| compound | case | theory | remark | core-level Al 2p3/2 binding-energy shift (relative to the substrate's own line) [eV] |
|---|---|---|---|---|
| am-Al2O3 with a surface F concentration of 7.2 at./nm² | surface Al atom (bonded to F and 4 O; 2.0 Å below the surface's top heavy atom) | HSE06 ΔSCF on r2SCAN+rVV10 geometries | its lab check passed, but had no case like this; one small patch, and a learned potential made the glass; the surface is metastable, as it has a lower form | 0.90 |